Computed values

Compound & System & Method & Remark & Binding energy of the reactant to the surface (negative if bound) [eV] & Energy of reaction ΔEr (reactants and products both separated) [eV] & E(adsorbed products before desorption) − E(separated reactants) [eV] & Energy change on desorption of the product molecule (adsorbed → gas) [eV] \\
\hline
OH-terminated α-cristobalite SiO2(101) with 4.9 OH nm⁻² as single silanols & reaction O-H* + SnMe(NMe2)3 → O-Sn(NMe2)3* + CH4 (first ligand exchange), periodic cell with a 1.63 nm² cross section & rev-vdW-DF2//r2SCAN+rVV10 & not checked against measurements & -1.33 & -1.59 & -1.73 & 0.14 \\